Q: What does CCSD(T)//ωB97X-D3(BJ) give for the gas-phase dissociative electron attachment e⁻ + BCl(NMe2)2 → BCl(NMe2) + NMe2⁻ (remark: not checked against measurements)?
A: The thermodynamic threshold (T = 0 K) is 4.27 eV.

Q: What does r2SCAN-D4//ωB97X-D3(BJ) give for the gas-phase dissociative electron attachment e⁻ + V(SiMe3)Cl3 → V(SiMe3)Cl2 + Cl⁻ (remark: not checked against measurements)?
A: The thermodynamic threshold (T = 0 K) is 0.36 eV.

Q: What does CCSD(T)//ωB97X-D3(BJ) give for the gas-phase dissociative electron attachment e⁻ + SiMe3(OAc) → SiMe3⁻ + OAc (remark: not checked against measurements)?
A: The thermodynamic threshold (T = 0 K) is 4.44 eV.

Q: What does PBE0-D3(BJ)//ωB97X-D3(BJ) give for the gas-phase dissociative ionization e⁻ + S(NEt2)2 → S(NEt2) + NEt2⁺ (rearranged) + 2 e⁻ (remark: not checked against measurements)?
A: The thermodynamic threshold (T = 0 K) is 7.03 eV.

Q: What does CCSD(T)//ωB97X-D3(BJ) give for the gas-phase ion-pair formation e⁻ + SbCl2(NHtBu) → SbCl(NHtBu)⁺ + Cl⁻ + e⁻ (remark: not checked against measurements)?
A: The thermodynamic threshold (T = 0 K) is 6.69 eV.

Task: estimate the B2GP-PLYP-D3(BJ)//ωB97X-D3(BJ) result for fragmentation of the vapor-phase THF complex Co(CO)(NO)(C4H8O) on electron capture into a Co(CO)(NO)⁻ ion and a THF molecule (thf: tetrahydrofuran) (remark: not checked against measurements).
Answer: thermodynamic threshold (T = 0 K) -0.76 eV

Task: estimate the r2SCAN-D4//ωB97X-D3(BJ) result for the gas-phase dissociative ionization e⁻ + MgCp(NEt2) → Mg(NEt2)⁺ (rearranged) + Cp + 2 e⁻ (remark: not checked against measurements).
Answer: thermodynamic threshold (T = 0 K) 10.08 eV

Task: estimate the CCSD(T)//ωB97X-D3(BJ) result for the dissociative attachment process e + MnI(CO)3 → I⁻ + Mn(CO)3 in the gas phase (remark: not checked against measurements; some of this molecule's thresholds have a large triples correction; a ground state's spin is unsure; spin-contaminated).
Answer: thermodynamic threshold (T = 0 K) 0.36 eV

Q: What does CCSD(T)//ωB97X-D3(BJ) give for the gas-phase ion-pair formation e⁻ + La(iPrCp) → La⁺ + iPrCp⁻ + e⁻ (remark: not checked against measurements; a ground state's spin is unsure; an atom's spin-orbit lowering may be too small)?
A: The thermodynamic threshold (T = 0 K) is 7.97 eV.

Task: estimate the ωB97M-V//ωB97X-D3(BJ) result for the gas-phase dissociative ionization e⁻ + CrO2H(NMe2) → Cr(O)H(NMe2) + O⁺ + 2 e⁻ (remark: not checked against measurements; unsure, as CCSD(T) disagrees; the double hybrid and the other functionals disagree).
Answer: thermodynamic threshold (T = 0 K) 18.62 eV

Q: What does PBE0-D3(BJ)//ωB97X-D3(BJ) give for the gas-phase dissociative ionization e⁻ + Te(NMe2)(OH) → Te(OH) + NMe2⁺ (rearranged) + 2 e⁻ (remark: not checked against measurements)?
A: The thermodynamic threshold (T = 0 K) is 7.79 eV.

Task: estimate the CCSD(T)//ωB97X-D3(BJ) result for the gas-phase dissociative electron attachment e⁻ + 4-MeOC6H4NH2 → C6H6N (SMILES Nc1cc[c]cc1) + OCH3⁻ (parent molecule: 4-methoxyaniline) (remark: not checked against measurements).
Answer: thermodynamic threshold (T = 0 K) 2.77 eV

Task: estimate the CCSD(T)//ωB97X-D3(BJ) result for dissociative ionization of gaseous Fe(CO)3(PH3) to Fe(CO)3⁺ + PH3 + 2e⁻ by electron impact (remark: not checked against measurements; a large triples correction; a ground state's spin is unsure; spin-contaminated).
Answer: thermodynamic threshold (T = 0 K) 8.54 eV

Q: What does ωB97M-V//ωB97X-D3(BJ) give for the gas-phase dissociative ionization e⁻ + Ir(iPr-amd)(C2H4) → Ir(iPr-amd)⁺ + C2H4 + 2 e⁻ (iPr-amd: N,N'-diisopropylacetamidinato) (remark: not checked against measurements)?
A: The thermodynamic threshold (T = 0 K) is 8.37 eV.

Q: What does CCSD(T)//ωB97X-D3(BJ) give for the gas-phase ion-pair formation e⁻ + Mn(MeCp)(CO) → Mn(CO)⁺ + MeCp⁻ + e⁻ (remark: not checked against measurements; spin-contaminated)?
A: The thermodynamic threshold (T = 0 K) is 8.20 eV.

Q: What does ωB97M-V//ωB97X-D3(BJ) give for the gas-phase ion-pair formation e⁻ + TePhCl → TeCl⁻ + Ph⁺ + e⁻ (remark: not checked against measurements)?
A: The thermodynamic threshold (T = 0 K) is 8.46 eV.